{"compound": "ordered Ba2.5Sr0.5Pd2Cd2", "space_group": "No. 12", "method": "r²SCAN", "average distance from Ba to its 7 nearest neighbors [Å]": 3.444, "average distance from Sr to its 7 nearest neighbors [Å]": 3.554}
{"compound": "Ba2Y2O5", "space_group": "No. 12", "method": "r²SCAN", "average distance from Ba to its 7 nearest neighbors [Å]": 2.752}